DFT results

When the (110) surface of BaCuMnSe3 (Cmcm) (11.4 Å film) is calculated with HSE06, the work function Φ is 4.48 eV.
When the (010) face of YAsS (No. 62) (t_film = 5.7 Å) is calculated with r2SCAN, the work function Φ is 4.76 eV.
When a (010) slab of Hf4O (approximately 14 Å thick) is calculated with HSE12s (remark: doubtful: this k-mesh is coarse for a metal), the work function Φ is 3.39 eV.
We ran LDA on the (10-10) face of Ti5Si (No. 155) (t_film = 8.6 Å) and found that its work function Φ is 3.38 eV.
We ran r2SCAN on a (010) film of CaNiAl (about 8 Å thick (on the ordered crystal's own axes), with Pd for the outermost Ni) and found that its work function Φ is 3.07 eV.
When the (001) face of Zn5MnHf6 (No. 71) (t_film = 20.5 Å) is calculated with HSE06, the work function Φ is 4.43 eV.
When the (10-10) surface of GaAl5 (P-3m1) (9.9 Å film) is calculated with r2SCAN, the work function Φ is 4.24 eV.
We ran HLE16 on the (110) face of InRu2Ta (No. 123) (t_film = 6.7 Å) and found that its work function Φ is 4.88 eV.
We ran r2SCAN on the (101) face of AgEuSeF (No. 129) (t_film = 11.1 Å) (remark: doubtful) and found that its work function Φ is 3.66 eV.
We ran PBEsol on the (110) face of AgPd3Hf2 (No. 99) (t_film = 9.7 Å) and found that its work function Φ is 4.41 eV.
We ran optB88-vdW on the (0001) surface of NbMo3 (R-3m) (4.6 Å film) and found that its work function Φ is 3.89 eV.
When the (110) face of Sn4Rh (No. 68) (t_film = 11.1 Å) is calculated with MS-PBEl, the work function Φ is 4.15 eV.
When the (010) face of AlCuPt4Co2 (No. 8) (t_film = 5.4 Å) is calculated with r2SCAN, the work function Φ is 4.77 eV.
We ran r2SCAN on the (001) face of Ga2Os (No. 70) (t_film = 4.3 Å) (remark: doubtful) and found that its work function Φ is 4.66 eV.
We ran optB88-vdW on the (100) face of ordered InP0.6As0.4 (No. 5) (t_film = 4.7 Å) (remark: doubtful) and found that its work function Φ is 4.37 eV.
When the (010) face of PdHf2Si2 (No. 12) (t_film = 7.8 Å) is calculated with r2SCAN, the work function Φ is 4.35 eV.
We ran LDA on a (110) slab of PdPtZrSc (roughly 9 Å in thickness, outermost Pd sites occupied by Ni) and found that its work function Φ is 3.25 eV.
When the (001) face of terbium dodecaboride (No. 225) (t_film = 7.4 Å) is calculated with PBEsol+SOC, the work function Φ is 5.16 eV. Measurements on TbB12 (phase not stated) find a work function of 4.5 eV (compact sample, effective value at 1900 K, thermionic emission).
When the (0001) surface of Mg2Ga (P63/mmc) (14.4 Å film) is calculated with PBEsol, the work function Φ is 3.82 eV.
When the (001) surface of Hf2VC3 (I4/mmm) (13.3 Å film) is calculated with LDA, the work function Φ is 3.95 eV.
When the (010) face of Al2IrHf (No. 63) (t_film = 14.3 Å) is calculated with rev-vdW-DF2, the work function Φ is 3.84 eV.
When the (101) face of Sn3Y5 (No. 140) (t_film = 13.5 Å) is calculated with r2SCAN, the work function Φ is 3.33 eV.
When the (100) face of Sn7Y3 (No. 65) (t_film = 6.5 Å) is calculated with r2SCAN+rVV10, the work function Φ is 3.96 eV.
When the (100) surface of Cu2AlTeSe2 (Cmc21) (5.9 Å film) is calculated with vdW-DF2, the work function Φ is 5.59 eV.
When the (100) surface of PdNiGeSi (Pmn21) (6.7 Å film) is calculated with PBEsol, the work function Φ is 4.63 eV.
We ran v2-sregTM on a (101) slab of Zn4Cu4Ca (ca. 11 Å thick, in the ordered crystal's own setting, outermost Cu sites occupied by Au) and found that its work function Φ is 4.33 eV.
We ran r2SCAN+SOC on the (10-10) face of Y3As2Bi (No. 164) (t_film = 10.7 Å) and found that its work function Φ is 3.80 eV.
We ran PBEsol on the (100) face of Al2Au2Y (No. 139) (t_film = 8.2 Å) and found that its work function Φ is 4.24 eV.
When the (001) face of Ni8W (No. 139) (t_film = 3.5 Å) is calculated with r2SCAN, the work function Φ is 4.98 eV.
When the (10-11) face of In2Ti3 (No. 166) (t_film = 3.9 Å) is calculated with PBEsol, the work function Φ is 4.15 eV.
We ran HSE06 on the (110) face of tungsten mononitride (No. 221) (t_film = 9.6 Å) and found that its work function Φ is 3.45 eV. When WN (phase not stated) is measured, the work function is 5 eV (capacitor top electrode material).
We ran vdW-DF on the (110) face of ZnCuLaMg (No. 216) (t_film = 12.2 Å) and found that its work function Φ is 2.34 eV.